DFT results

compound & symmetry & case & method & remark & result \\
\hline
monoclinic RaPtBr$_5$Cl & Cm & - & PET-MAD-S 1.6 (machine-learned potential) & - & volume per atom 31.7 A^3/atom \\
trigonal Ti$_2$N & P$\bar{3}$m1 & neutral Ti self-interstitial, N-rich limit, 27-atom supercell & HSE06 & doubtful: it includes the strain energy of another functional's geometry & formation enthalpy 7.13 eV \\
orthorhombic MgCd$_2$S$_2$Se & Imm2 & As substitutional on Se, 1 out of 5 & HSE06 & - & calculated largest E$_g$ near the Fermi energy 1.125 eV; calculated gap between the highest occupied and lowest unoccupied levels 1.125 eV; net μ$_{spin}$ per cell 1 μ_B; maximum site-projected spin moment 0.385 μ_B \\
WRhPtNi & I-4m2 & Zn substituting for Pt, 1 in 8 & PBEsol & - & substitution energy 0.90 eV \\
Au14CuGe & Amm2 & neutral Au vacancy (site 1 of 7), 32-atom cell & r²SCAN & - & average outward displacement of the defect's nearest neighbors -0.063 Å; largest atomic shift in the host crystal 0.128 Å \\
Sr2IrGe & R3m & Ni substituting for Ir, 14.3% Ni & HSE06 & - & DOS within ~0.4 eV of E$_F$ 0.642 states/eV per atom \\
monoclinic HfNbSn$_2$S$_8$ & Pm & 2D sheet, thickness of 2 layers & MS-PBEl & doubtful & work function 5.61 eV \\
cubic YPdNiIn & F$\bar{4}$3m & - & MACE-MPA-0 (machine-learned potential) & - & polycrystalline shear modulus in the Voigt-Reuss-Hill approximation 19.78 GPa; modulus of elasticity (Hill average) 55.49 GPa; elastic modulus C$_{11}$ 120.3 GPa; elastic modulus C$_{12}$ 81.68 GPa; elastic modulus C$_{44}$ 20.10 GPa; Voigt-Reuss-Hill Poisson ratio ν$_{VRH}$ 0.402 \\